Calculated properties

Calculations on LaCu13 (space group Fm-3c) with r2SCAN+rVV10 yield a formation energy per atom of -0.07 eV/atom. Calculations on Ni2VTiSi2 (space group P21/m) with r2SCAN yield a formation energy per atom of -0.74 eV/atom. With PBE, we obtain for Na3BS3 (space group C2/c) a formation energy per atom of -0.96 eV/atom. With PBE, we obtain for Ru3U2Si (space group R-3m) a formation energy per atom of -0.52 eV/atom. Calculations on RhLi3O3 (space group Cm) with r2SCAN yield a formation energy per atom of -1.64 eV/atom. With r2SCAN, we obtain for AlY2Ge2 (space group Immm) a formation energy per atom of -0.82 eV/atom. Calculations on YRbP2O6 (space group P-31c) with r2SCAN yield a formation energy per atom of -2.81 eV/atom. With PBE, we obtain for CoCl2 (cobaltous chloride) (space group P42/mnm) a formation energy per atom of -0.56 eV/atom. In the lab, CoCl2 (hexagonal, R-3m) shows a formation enthalpy of -312.5 kJ/mol (298 K). With HSEsol, we obtain for Mg3AgLuS5 (space group Cm) a formation energy per atom of -1.55 eV/atom. With r2SCAN+U, we obtain for NiTeO4 (space group Pnc2) a formation energy per atom of -1.20 eV/atom. With PBE, we obtain for Mn3Fe (space group P63/mmc) (no spin) a formation energy per atom of 0.05 eV/atom. With r2SCAN, we obtain for YPdZn2 (space group Cmcm) a formation energy per atom of -0.62 eV/atom. With r2SCAN, we obtain for CaBaB4O8 (space group P2) a formation energy per atom of -2.88 eV/atom. Calculations on Eu3PbSe4 (space group Pmmm) with r2SCAN+rVV10 yield a formation energy per atom of -1.92 eV/atom. With r2SCAN, we obtain for Co9H (space group P-3m1) a formation energy per atom of 0.04 eV/atom. With HSEsol, we obtain for Cs4Sb2Br3Cl9 (space group Amm2) a formation energy per atom of -1.43 eV/atom. With r2SCAN, we obtain for Zr2Ir2In (space group P4/mbm) a formation energy per atom of -0.81 eV/atom. Calculations on HP2O2F3 (space group P-1) with r2SCAN+D4 yield a formation energy per atom of -1.97 eV/atom. Calculations on Ni2K2Br3Cl3 (space group P63/mmc) with r2SCAN+rVV10 yield a formation energy per atom of -1.37 eV/atom. Calculations on LiNaSb2O4 (space group Pc) with r2SCAN yield a formation energy per atom of -1.65 eV/atom. Calculations on Sn3CuHf5 (space group P63/mcm) with r2SCAN yield a formation energy per atom of -0.42 eV/atom. Calculations on VAl3O6 (space group R3) with r2SCAN+U yield a formation energy per atom of -3.15 eV/atom. With PBE, we obtain for MoLiF4 (space group P2/c) a formation energy per atom of -2.50 eV/atom. With PBE, we obtain for AuTm (space group Cmcm) a formation energy per atom of -0.92 eV/atom.